Simulation summary

r2SCAN meta-GGA gives chalcopyrite BeSiP2 a largest principal value of the r2SCAN BTE lattice thermal conductivity tensor at 300 K of 131.02 W/m·K.